formula; symmetry; system; experimental value; theory; remark; result
AgGaHg2S2Se2; P1; -; -; PET-OMAD-S (machine-learned potential); without LO-TO splitting; ω_max(Γ) 319 cm-1
HKNaP; P3m1; [11-20] axis strained by +3%, remaining dimensions unchanged; -; AM05; -; computed electronic band gap 1.05 eV
O3S; P21/c; -; -; rev-vdW-DF2; -; effective mass of electrons 0.82 m_0
AgGdOSe; P4/nmm; +3% biaxial strain parallel to (001); -; PBEsol+SOC; -; net magnetization 1.74 Bohr magnetons per atom
Co3Mn5Nb3Zn; P3m1; under uniaxial strain of -0.75% in the [0001] direction; -; DFT-PBEsol; -; "lattice parameter a 4.710 Å; c-axis length 7.620 Å; density 9.026 g/cm3; average nearest-neighbor distance ⟨dNN⟩ 2.437 Å; shortest center-to-vertex distance in the Zn coordination polyhedron 2.689 Å; maximum first-shell Zn–neighbour separation r_max 2.867 Å"
CdMn2O4; Imma; -; -; DFT (LDA); -; largest single-site spin moment (m_max) 4.082 Bohr magnetons
MnRh2Al; P4/mmm; -; -; EV93; -; "N(E) within ~0.2 eV of EF 0.499 states/eV per atom; ⟨vF⟩ 2.996 10⁵ m/s; spin polarisation near the Fermi level 64.06 %; largest single-site spin moment (m_max) 3.522 Bohr magnetons"
O8Sr3Ta2; R-3m; under uniaxial strain of -2% in the [1-100] direction; -; revTPSS; doubtful: the cells may differ in a second way, such as a distortion that only some of them made, so their differences needn't come from the stated change; computed Eg (direct) 4.281 eV
ordered Cd0.375Hg0.125Zn0.5Se; R3m; -; -; hybrid DFT (HSE06); -; computed electronic band gap 1.13 eV
BaSrH2Br4; P1; P1 order with 67% unlike pairs; -; DFT (r2SCAN); -; "hole effective mass (harmonic mean over directions) 3.821 m_0; E − E(Pm ordering) 1.873 meV atom⁻¹"
ordered Ga0.5Al0.5As; P3m1; -; -; GW (G0W0 from r²SCAN); -; computed Eg (direct) 1.819 eV
InPuRh; P-62m; -; -; DFT (r2SCAN); not the ground state; "N(E) within ~0.2 eV of EF 0.981 states/eV per atom; spin polarisation near the Fermi level 40.53 %; largest single-site spin moment (m_max) 5.147 Bohr magnetons"
Br3HgTl; Pm-3m; -; -; TPSS; doubtful: it includes the strain energy of another functional's geometry; ΔHf -0.59 eV/atom
Cd4Pt; Ccce; -; -; hybrid DFT (HSE06); doubtful: it includes the strain energy of another functional's geometry; ΔHf -0.07 eV/atom
Cl5HSi2; P21/c; -; -; rVV10; -; bulk modulus B 9 GPa
Pd2Se3; Cmcm; -; -; PBEsol+DMFT; -; "largest screened d-shell local moment in the paramagnetic phase 0.023 Bohr magnetons; largest instantaneous d-shell magnetic moment 0.807 Bohr magnetons"
chalcopyrite P2SiZn; I-42d; -; formation enthalpy = -123.9 kJ/mol, or -0.321 eV/atom; RPA@r²SCAN; -; ΔHf -0.40 eV/atom
ordered InSe1.25S0.75; Cm; Cm ordered phase, 33% dissimilar pairs; -; DFT (r2SCAN); doubtful: it includes the strain energy of another functional's geometry; total energy with respect to the Cm configuration with 44% unlike-atom pairs -0.664 meV atom⁻¹
Au2Pt7; P-31m; at the lattice parameters of Ru2Pt7; -; DFT-PBEsol; -; computed electronic band gap 0.00 eV
ZrNi2Cu3; P6/mmm; -; -; DFT (r2SCAN); -; ΔHf -0.18 eV/atom
Ir4Sb4TeS3; R3; -; -; DFT (r2SCAN); -; computed Eg (direct) 1.534 eV
Al3As4Ga4N3; Imm2; +2% biaxial strain parallel to (010); -; DFT (r2SCAN); -; "maximum first-shell Ga–neighbour separation r_max 2.399 Å; strain along the (010) plane normal -1.166 %"
Hf2FeIr2NiAl2; P-4m2; -; -; DFT (r2SCAN); -; volume per atom 14.7 Å³ per atom
PtTa2; I4/mmm; -; -; DFT-PBEsol; -; ΔHf -0.43 eV/atom